{"formula": "exchange reaction WH(CH3)5(g) + BH3(g) → WH2(CH3)4(g) + BH2CH3(g)", "xc": "ωB97X-D3(BJ)", "r(W–H) for the bond formed in the first product [Å]": 1.68, "W–H Mayer bond order in the first product (new bond)": 0.92, "partial atomic charge (Hirshfeld) on W in product 1 [e]": 0.54, "length of the newly formed B–C bond in the second product [Å]": 1.56, "MBO(B–C) for the new bond in the second product": 1.16, "q(B) (Hirshfeld, second product) [e]": 0.18}
{"formula": "gas-phase reaction WH2(O)Cl2 + H2 → WH3(O)Cl + HCl", "xc": "ωB97X-D3(BJ)", "r(W–H) for the bond formed in the first product [Å]": 1.69, "W–H Mayer bond order in the first product (new bond)": 0.95, "partial atomic charge (Hirshfeld) on W in product 1 [e]": 0.56, "length of the newly formed H–Cl bond in the second product [Å]": 1.28, "MBO(H–Cl) for the new bond in the second product": 0.99}